Q: What does PBEsol give for random vacancies on the N sublattice of Ta2N (space group P-3m1) (3.0 per 100 lattice sites, or 9% of the N sites)?
A: The root-mean-square displacement of the atoms from their lattice sites is 0.04 Å and the largest principal strain against the perfect crystal at equal volume (in any cell, uncertain by up to 2 points) is 1.1 %.

Q: What does PBEsol give for C randomly substituted for Si in CoSi (space group P213) (3.1 per 100 lattice sites, or 6% of the Si sites)?
A: The root-mean-square displacement of the atoms from their lattice sites is 0.12 Å and the largest principal strain against the perfect crystal at equal volume (in any cell, uncertain by up to 2 points) is 0.8 %.

Task: estimate the PBEsol result for randomly placed Ir atoms on Al sites in IrAl (space group Pm-3m) (11.8 per 100 lattice sites, or 24% of the Al sites) (remark: a cell changed shape, which a film might not allow).
Answer: root-mean-square displacement of the atoms from their lattice sites 0.18 Å and largest principal strain against the perfect crystal at equal volume (in any cell, uncertain by up to 2 points) 12.2 %

Q: What does PBEsol give for randomly placed Si atoms on Ta sites in Ta (space group Im-3m) (12.0 per 100 lattice sites)?
A: The root-mean-square displacement of the atoms from their lattice sites is 0.15 Å and the largest principal strain against the perfect crystal at equal volume (in any cell, uncertain by up to 2 points) is 0.8 %.

Q: What does PBEsol give for H randomly substituted for N in HfN (space group Fm-3m) (12.0 per 100 lattice sites, or 24% of the N sites)?
A: The root-mean-square displacement of the atoms from their lattice sites is 0.04 Å and the largest principal strain against the perfect crystal at equal volume (in any cell, uncertain by up to 2 points) is 0.2 %.

Q: What does PBEsol give for Si randomly substituted for V in VSi2 (space group P6222) (12.2 per 100 lattice sites, or 37% of the V sites) (remark: the lattice partly rebuilt itself on relaxing; not fully relaxed)?
A: The root-mean-square displacement of the atoms from their lattice sites is 0.38 Å and the largest principal strain against the perfect crystal at equal volume (in any cell, uncertain by up to 2 points) is 2.0 %.

Q: What does PBEsol give for randomly placed Al vacancies in Al3Nb (space group I4/mmm) (D022 structure, 3.1 per 100 lattice sites, or 4% of the Al sites)?
A: The root-mean-square displacement of the atoms from their lattice sites is 0.06 Å and the largest principal strain against the perfect crystal at equal volume (in any cell, uncertain by up to 2 points) is 0.9 %.

Task: estimate the PBEsol result for Cl randomly substituted for N in Mo2N (space group I41/amd) (12.0 per 100 lattice sites, or 36% of the N sites) (remark: the perfect host distorts too; even the perfect host changes shape in PBEsol, so it may not keep this structure; the lattice partly rebuilt itself on relaxing; a cell changed shape, which a film might not allow; not fully relaxed).
Answer: root-mean-square displacement of the atoms from their lattice sites 0.63 Å and largest principal strain against the perfect crystal at equal volume (in any cell, uncertain by up to 2 points) 10.7 %

Task: estimate the PBEsol result for B randomly substituted for Si in CoSi2 (space group Fm-3m) (12.1 per 100 lattice sites, or 18% of the Si sites) (remark: many defects may have changed form on relaxing).
Answer: root-mean-square displacement of the atoms from their lattice sites 0.34 Å and largest principal strain against the perfect crystal at equal volume (in any cell, uncertain by up to 2 points) 2.5 %

Task: estimate the PBEsol result for Si randomly substituted for W in WSi2 (space group I4/mmm) (12.2 per 100 lattice sites, or 37% of the W sites) (remark: the lattice partly rebuilt itself on relaxing).
Answer: root-mean-square displacement of the atoms from their lattice sites 0.32 Å and largest principal strain against the perfect crystal at equal volume (in any cell, uncertain by up to 2 points) 2.2 %

Q: What does PBEsol give for randomly placed Ti atoms on Si sites in TiSi (space group Pnma) (12.0 per 100 lattice sites, or 24% of the Si sites) (remark: the lattice partly rebuilt itself on relaxing; a cell changed shape, which a film might not allow)?
A: The root-mean-square displacement of the atoms from their lattice sites is 0.29 Å and the largest principal strain against the perfect crystal at equal volume (in any cell, uncertain by up to 2 points) is 8.6 %.

Q: What does PBEsol give for P randomly substituted for Ti in Ti (space group P63/mmc) (12.0 per 100 lattice sites) (remark: the lattice partly rebuilt itself on relaxing; a cell changed shape, which a film might not allow)?
A: The root-mean-square displacement of the atoms from their lattice sites is 0.57 Å and the largest principal strain against the perfect crystal at equal volume (in any cell, uncertain by up to 2 points) is 6.6 %.

Q: What does PBEsol give for Rh randomly substituted for Al in AlRh (space group Pm-3m) (6.1 per 100 lattice sites, or 12% of the Al sites)?
A: The root-mean-square displacement of the atoms from their lattice sites is 0.09 Å and the largest principal strain against the perfect crystal at equal volume (in any cell, uncertain by up to 2 points) is 1.5 %.

Q: What does PBEsol give for random vacancies on the Si sublattice of MoSi2 (space group I4/mmm) (3.2 per 100 lattice sites, or 5% of the Si sites)?
A: The root-mean-square displacement of the atoms from their lattice sites is 0.05 Å and the largest principal strain against the perfect crystal at equal volume (in any cell, uncertain by up to 2 points) is 1.0 %.

Task: estimate the PBEsol result for random vacancies on the Al sublattice of AlRu (space group Pm-3m) (2.8 per 100 lattice sites, or 6% of the Al sites).
Answer: root-mean-square displacement of the atoms from their lattice sites 0.08 Å and largest principal strain against the perfect crystal at equal volume (in any cell, uncertain by up to 2 points) 0.1 %

Q: What does PBEsol give for random vacancies on the Al sublattice of ZrAl3 (space group I4/mmm) (D023 structure, 12.0 per 100 lattice sites, or 16% of the Al sites) (remark: a cell changed shape, which a film might not allow; not fully relaxed)?
A: The root-mean-square displacement of the atoms from their lattice sites is 0.16 Å and the largest principal strain against the perfect crystal at equal volume (in any cell, uncertain by up to 2 points) is 3.2 %.

Q: What does PBEsol give for P randomly substituted for W in W (space group Im-3m) (6.0 per 100 lattice sites)?
A: The root-mean-square displacement of the atoms from their lattice sites is 0.05 Å and the largest principal strain against the perfect crystal at equal volume (in any cell, uncertain by up to 2 points) is 0.2 %.

Q: What does PBEsol give for antisite mixing between the sublattices of LuAl3 (space group Pm-3m) (long-range order parameter 0.00, where 1 is ordered and 0 random) (remark: the lattice partly rebuilt itself on relaxing; a cell changed shape, which a film might not allow)?
A: The root-mean-square displacement of the atoms from their lattice sites is 1.2 Å and the largest principal strain against the perfect crystal at equal volume (in any cell, uncertain by up to 2 points) is 11.5 %.

Q: What does PBEsol give for O atoms randomly occupying interstitial sites in NiSi (space group Pnma) (3.1 per 100 lattice sites) (remark: a cell changed shape, which a film might not allow)?
A: The root-mean-square displacement of the atoms from their lattice sites is 0.15 Å, the largest principal strain against the perfect crystal at equal volume (in any cell, uncertain by up to 2 points) is 4.4 %, the mean number of Si neighbors of an interstitial is 2 and the mean number of Ni neighbors of an interstitial is 3.

Task: estimate the PBEsol result for Si randomly substituted for Mo in Mo (space group Im-3m) (3.0 per 100 lattice sites).
Answer: root-mean-square displacement of the atoms from their lattice sites 0.02 Å and largest principal strain against the perfect crystal at equal volume (in any cell, uncertain by up to 2 points) 0.1 %

Task: estimate the PBEsol result for randomly placed Ti vacancies in Ti5Si3 (space group P63/mcm) (6.2 per 100 lattice sites, or 10% of the Ti sites).
Answer: root-mean-square displacement of the atoms from their lattice sites 0.09 Å and largest principal strain against the perfect crystal at equal volume (in any cell, uncertain by up to 2 points) 0.8 %

Task: estimate the PBEsol result for random vacancies on the Al sublattice of TiAl2 (space group Cmmm) (6.2 per 100 lattice sites, or 9% of the Al sites).
Answer: root-mean-square displacement of the atoms from their lattice sites 0.06 Å and largest principal strain against the perfect crystal at equal volume (in any cell, uncertain by up to 2 points) 0.7 %

Q: What does PBEsol give for randomly placed Ta vacancies in Al3Ta (space group I4/mmm) (D022 structure, 6.2 per 100 lattice sites, or 25% of the Ta sites)?
A: The root-mean-square displacement of the atoms from their lattice sites is 0.08 Å and the largest principal strain against the perfect crystal at equal volume (in any cell, uncertain by up to 2 points) is 0.4 %.

Task: estimate the PBEsol result for O atoms randomly occupying interstitial sites in TaSi2 (space group P6222) (5.8 per 100 lattice sites) (remark: the interstitials may not be on their most stable site).
Answer: root-mean-square displacement of the atoms from their lattice sites 0.15 Å, largest principal strain against the perfect crystal at equal volume (in any cell, uncertain by up to 2 points) 0.4 %, mean number of Si neighbors of an interstitial 2.1 and mean number of Ta neighbors of an interstitial 0.8